Calculated properties

Crystal; Space group; Method; Result
CaSc4O6; Cmcm; DFT-r2SCAN; "Vzz(Ca) 3.57 ×10²¹ V/m²; quadrupole asymmetry parameter for calcium 0.27; absolute value of the nuclear quadrupole coupling constant of calcium 3.52 MHz; highest Ca NQR frequency 0.750 MHz"
Ti2Ni5Pt; Pbam; DFT-r2SCAN; "Vzz(Ti) 0.48 ×10²¹ V/m²; quadrupole asymmetry parameter for titanium 0.00; absolute value of the nuclear quadrupole coupling constant of titanium 2.86 MHz; highest Ti NQR frequency 0.613 MHz"